{"compound": "gas-phase addition of Si₂H₆ to MoO₂F₂ to form Mo(SiH₃O)₂F₂", "method": "ωB97X-D3(BJ)", "atomic charge of Mo in the first reactant from Hirshfeld population analysis [e]": 1.10, "Si–Si distance of the second reactant's reacting bond [Å]": 2.33, "bond order (Mayer) of the second reactant's Si-Si bond involved in the reaction": 0.95, "partial atomic charge (Hirshfeld) on the reacting silicon of the second reactant [e]": 0.2}
{"compound": "the gas-phase oxidative addition MoCp(CO)(NO) + NH3 → MoH(NH2)Cp(CO)(NO)", "method": "ωB97X-V", "atomic charge of Mo in the first reactant from Hirshfeld population analysis [e]": 0.43}
{"compound": "the gas-phase oxidative addition Mo(CH2CHCH2)Cp(CO) + SiH2Cl2 → Mo(CH2CHCH2)(SiH2Cl)CpCl(CO)", "method": "ωB97X-D3(BJ)", "atomic charge of Mo in the first reactant from Hirshfeld population analysis [e]": 0.43, "length of the reacting Si–Cl bond in the second reactant [Å]": 2.04, "BO_Mayer(Si–Cl) of the reacting bond in reactant 2": 1.18, "q_Hirshfeld(Si) in reactant 2 [e]": 0.35}
{"compound": "the gas-phase addition MoO2Br2 + HCHO → Mo(HCOO)(OH)Br2", "method": "ωB97X-D3(BJ)", "atomic charge of Mo in the first reactant from Hirshfeld population analysis [e]": 0.83, "length of the reacting H–C bond in the second reactant [Å]": 1.12, "BO_Mayer(H–C) of the reacting bond in reactant 2": 0.94}
{"compound": "the gas-phase addition MoOCl4 + BCl3 → Mo(BCl2O)Cl5", "method": "ωB97X-D3(BJ)", "atomic charge of Mo in the first reactant from Hirshfeld population analysis [e]": 0.82, "length of the reacting B–Cl bond in the second reactant [Å]": 1.74, "BO_Mayer(B–Cl) of the reacting bond in reactant 2": 1.33, "q_Hirshfeld(B) in reactant 2 [e]": 0.16}
{"compound": "gas-phase addition of NH₃ to MoOF₄ to form Mo(NH₂)(OH)F₄", "method": "ωB97X-D3(BJ)", "atomic charge of Mo in the first reactant from Hirshfeld population analysis [e]": 1.13, "length of the reacting H–N bond in the second reactant [Å]": 1.01, "BO_Mayer(H–N) of the reacting bond in reactant 2": 1.00}
{"compound": "gas-phase addition of SiH₄ to MoO₂I₂ to form Mo(SiH₃O)(OH)I₂", "method": "ωB97X-D3(BJ)", "atomic charge of Mo in the first reactant from Hirshfeld population analysis [e]": 0.75, "length of the reacting H–Si bond in the second reactant [Å]": 1.48, "BO_Mayer(H–Si) of the reacting bond in reactant 2": 0.96}
{"compound": "gas-phase reaction Mo(cyclo[CH2CHCHCHCHCHCH])(CO)2 + B(OH)(OSiH3)2 → MoH(cyclo[CH2CHCHCHCHCHCH])(OB(OSiH3)2)(CO)2", "system": "second reactant: a molecular model of boron's hydroxyl; surface modeled: silica", "method": "ωB97X-D3(BJ)", "atomic charge of Mo in the first reactant from Hirshfeld population analysis [e]": 0.37, "length of the reacting H–O bond in the second reactant [Å]": 0.96, "BO_Mayer(H–O) of the reacting bond in reactant 2": 0.91}
{"compound": "gas-phase addition of H₂ to MoO₂I₂ to form Mo(OH)₂I₂", "method": "ωB97X-D3(BJ)", "atomic charge of Mo in the first reactant from Hirshfeld population analysis [e]": 0.75, "H–H distance of the second reactant's reacting bond [Å]": 0.76, "bond order (Mayer) of the second reactant's H-H bond involved in the reaction": 1.00}
{"compound": "the gas-phase reaction MoOF4 + SiF(OH)(OSiH3)2 → Mo(OSiF(OSiH3)2)(OH)F4", "system": "second reactant: a molecular model of a silanol beside a fluoride; surface modeled: silica", "method": "ωB97X-D3(BJ)", "atomic charge of Mo in the first reactant from Hirshfeld population analysis [e]": 1.13, "length of the reacting H–O bond in the second reactant [Å]": 0.96, "BO_Mayer(H–O) of the reacting bond in reactant 2": 0.93}
{"compound": "gas-phase reaction MoOF4 + C6H5OH → Mo(OC6H5)(OH)F4", "system": "second reactant: a molecular model of a phenolic hydroxyl; surface modeled: an oxidised carbon mask, or a resist", "method": "ωB97X-D3(BJ)", "atomic charge of Mo in the first reactant from Hirshfeld population analysis [e]": 1.13, "length of the reacting H–O bond in the second reactant [Å]": 0.96, "BO_Mayer(H–O) of the reacting bond in reactant 2": 0.96}
{"compound": "gas-phase addition of HI to MoOCl₄ to form Mo(OH)Cl₄I", "method": "ωB97X-D3(BJ)", "atomic charge of Mo in the first reactant from Hirshfeld population analysis [e]": 0.82, "length of the reacting H–I bond in the second reactant [Å]": 1.61, "BO_Mayer(H–I) of the reacting bond in reactant 2": 0.99}
{"compound": "gas-phase addition of CH₄ to MoO₂Br₂ to form Mo(CH₃O)(OH)Br₂", "method": "ωB97X-D3(BJ)", "atomic charge of Mo in the first reactant from Hirshfeld population analysis [e]": 0.83, "length of the reacting H–C bond in the second reactant [Å]": 1.10, "BO_Mayer(H–C) of the reacting bond in reactant 2": 1.00}
{"compound": "gas-phase oxygen transfer MoCp2 + N2O → MoOCp2 + N2", "method": "ωB97X-D3(BJ)", "atomic charge of Mo in the first reactant from Hirshfeld population analysis [e]": 0.36, "length of the reacting N–O bond in the second reactant [Å]": 1.18, "BO_Mayer(N–O) of the reacting bond in reactant 2": 1.74, "partial atomic charge (Hirshfeld) on the reacting nitrogen of the second reactant [e]": 0.22}
{"compound": "gas-phase reaction Mo(CO)5 + cyclo[NHSiH2NHSiH2] → MoH(cyclo[NSiH2NHSiH2])(CO)5", "system": "second reactant: a molecular model of a silazane ring of two Si; surface modeled: silicon nitride", "method": "ωB97X-D3(BJ)", "atomic charge of Mo in the first reactant from Hirshfeld population analysis [e]": 0.27}
{"compound": "the gas-phase reaction Mo(CO)5 + HOSiH2OSiH2OH → MoH(OSiH2OSiH2OH)(CO)5", "system": "second reactant: a molecular model of a pair of neighbouring silanols; surface modeled: silica", "method": "ωB97X-D3(BJ)", "atomic charge of Mo in the first reactant from Hirshfeld population analysis [e]": 0.27, "length of the reacting H–O bond in the second reactant [Å]": 0.97, "BO_Mayer(H–O) of the reacting bond in reactant 2": 0.93}
{"compound": "gas-phase reaction Mo(cyclo[CH2CHCHCHCHCHCH])(CO)2 + SiF(OH)(OSiH3)2 → MoH(cyclo[CH2CHCHCHCHCHCH])(OSiF(OSiH3)2)(CO)2", "system": "second reactant: a molecular model of a silanol beside a fluoride; surface modeled: silica", "method": "ωB97X-D3(BJ)", "atomic charge of Mo in the first reactant from Hirshfeld population analysis [e]": 0.37, "length of the reacting H–O bond in the second reactant [Å]": 0.96, "BO_Mayer(H–O) of the reacting bond in reactant 2": 0.93}
{"compound": "gas-phase addition of NH₃ to MoOCl₃ to form Mo(NH₂)(OH)Cl₃", "method": "ωB97X-D3(BJ)", "atomic charge of Mo in the first reactant from Hirshfeld population analysis [e]": 0.76, "length of the reacting H–N bond in the second reactant [Å]": 1.01, "BO_Mayer(H–N) of the reacting bond in reactant 2": 1.00}
{"compound": "gas-phase reaction MoOF4 + Si(OH)2(OSiH3)2 → Mo(OSi(OH)(OSiH3)2)(OH)F4", "system": "second reactant: a molecular model of a geminal silanol; surface modeled: silica", "method": "ωB97X-D3(BJ)", "atomic charge of Mo in the first reactant from Hirshfeld population analysis [e]": 1.13, "length of the reacting H–O bond in the second reactant [Å]": 0.96, "BO_Mayer(H–O) of the reacting bond in reactant 2": 0.93}
{"compound": "gas-phase reaction Mo(MeCp)(CO)(NO) + cyclo[NHSiH2NHSiH2] → MoH(cyclo[NSiH2NHSiH2])(MeCp)(CO)(NO)", "system": "second reactant: a molecular model of a silazane ring of two Si; surface modeled: silicon nitride", "method": "ωB97X-D3(BJ)", "atomic charge of Mo in the first reactant from Hirshfeld population analysis [e]": 0.43}
{"compound": "the gas-phase reaction MoOCl4 + SiCl(OSiH3)3 → Mo(OSi(OSiH3)3)Cl5", "system": "second reactant: a molecular model of a chloride; surface modeled: silica", "method": "ωB97X-D3(BJ)", "atomic charge of Mo in the first reactant from Hirshfeld population analysis [e]": 0.82, "length of the reacting Si–Cl bond in the second reactant [Å]": 2.06, "BO_Mayer(Si–Cl) of the reacting bond in reactant 2": 1.12, "partial atomic charge (Hirshfeld) on the reacting silicon of the second reactant [e]": 0.57}
{"compound": "gas-phase reaction MoO2Br2 + SiF(OH)(OSiH3)2 → MoO(OSiF(OSiH3)2)(OH)Br2", "system": "second reactant: a molecular model of a silanol beside a fluoride; surface modeled: silica", "method": "ωB97X-D3(BJ)", "atomic charge of Mo in the first reactant from Hirshfeld population analysis [e]": 0.83, "length of the reacting H–O bond in the second reactant [Å]": 0.96, "BO_Mayer(H–O) of the reacting bond in reactant 2": 0.93}